First-principles data

Ba2Ru2HgAs2 (I4/mmm); r2SCAN; net moment 0.00 μB per atom
LiMgPtSn (331) surface (F-43m); r2SCAN+rVV10; surface energy 1.12 J/m²